Calculated properties

1. single Ga adatom on clean MgO(100): r2SCAN+rVV10 minimum adatom–O distance at the TS of the lowest-barrier hop 2.56 Å, height h at the TS of the most favorable hop, above the top atom of the clean surface 2.18 Å, Bader partial charge at the lowest-barrier hop's transition state -0.08 e, absolute Hirshfeld spin moment of the adatom at the saddle point of the easiest hop 0.62 μB